Calculated properties

Compound; Symmetry; Functional; Remark; Result
Ho2HgO4; C2/m; r²SCAN; 4f moments left out; magnetic moment per atom 0.00 μB per atom
KAgS; P63/mmc; HSE; -; calculated band gap 1.38 eV